{"compound": "sodium aluminum iodide", "system": "atomically thin sheet", "method": "RPBE", "E_vac − E_VBM [eV]": 6.04}
{"compound": "ordered Sn₀.₂Si₀.₈C", "space_group": "P3m1", "system": "+1.5% biaxial strain in the (11-20) plane", "method": "GGA-PBE", "remark": "without LO-TO splitting", "highest-frequency Γ mode without LO–TO splitting [cm⁻¹]": 871}